Q: What does MS-B86bl give for a (1 1 0)-oriented InSn2Se4 surface (I-42d, #122) (10.4 Å thin film) (remark: doubtful: it includes the strain energy of another functional's geometry)?
A: The surface energy is 0.26 J/m2.

Task: estimate the r2SCAN result for neutral Va_V (site 3 of 3) in TiNb2V3N6 (P1, #1) (vs. pure elements, 36 atoms/cell) (remark: doubtful: it includes the strain energy of another functional's geometry).
Answer: formation energy -0.03 eV

Task: estimate the PET-MAD-S 1.6 (machine-learned potential) result for a (1 1 0)-oriented Zr2TiCu surface (P4/mmm, #123) (6.5 Å thin film).
Answer: surface energy 1.82 J/m2

Task: estimate the PBEsol result for neutral He_i in Ag5Pb2O6 (P-31m, #162) (supercell size: 39 atoms).
Answer: density of states within about 0.4 eV of the Fermi level 0.104 states/eV per atom

Q: What does MS-B86bl give for NiTcBr6 (P-31m, #162) (remark: doubtful: the run may have ended in a false, metastable or unconverged electronic or spin state)?
A: The largest spin moment on one atom is 1.461 μB.

Q: What does PBEsol give for Te_S (site 2 of 4) in MgZn3S2Se2 (P3m1, #156) (sublattice concentration 1/12)?
A: The substitution energy is 0.90 eV.

Task: estimate the HSE06 result for the (11-20) surface of Cd3STe2 (P3m1) (11.1 Å film).
Answer: surface energy 0.20 J/m2

Q: What does r2SCAN give for a (0 1 0)-oriented ZrTiSiGe surface (Pm, #6) (12.9 Å thin film)?
A: The density of states within about 0.2 eV of the Fermi level is 0.439 states/eV per atom.

Task: estimate the PBEsol result for a (1 0 0)-oriented WRhPt surface (I4mm, #107) (5.5 Å thin film).
Answer: work function 4.67 eV

Q: What does HSE12s give for LiNbO3-type zinc metastannate?
A: The calculated widest gap near the Fermi level is 3.600 eV and the calculated gap between filled and empty levels is 3.600 eV.
Experimentally, it has a band gap of 3.4 eV.

Task: estimate the HSE12s result for a (0 0 1)-oriented Fe5Co6Si surface (Immm, #71) (5.9 Å thin film).
Answer: net magnetic moment 2.18 μB/atom

Task: estimate the AM05 result for a (11-20)-oriented BaSrMgPd surface (R3m, #160) (4.6 Å thin film).
Answer: work function 1.44 eV

Task: estimate the TASK result for Re_Ge in MgLa2GeO6 (R-3, #148) (sublattice concentration 1/4) (remark: doubtful: differences from other cells or methods may come from unequal k-meshes, smearings or other settings).
Answer: largest spin moment on one atom 2.556 μB

Task: estimate the r2SCAN result for Pt_V in zircon-type gadolinium vanadate (sublattice concentration 1/6).
Answer: net spin moment of the cell 43 μB and largest spin moment on one atom 6.755 μB

Q: What does PBEsol give for a (11-20)-oriented TaNiSi surface (R-3m, #166) (5.8 Å thin film)?
A: The work function is 4.44 eV.

Task: estimate the HSE06 result for Hf2Zr2Ir2CoNi (P-4m2, #115).
Answer: volume 17.1 Å³/atom